With PBEsol, we obtain for the lithium copper cobalt oxide Li₂Cu₂CoO₅ [C2/m] an average volume per atom of 8.7 Å³/atom.

Calculations on the potassium titanium sulfide K₂TiS₃ [Cmcm] with r²SCAN+rVV10 yield a ΔEf of -1.60 eV per atom.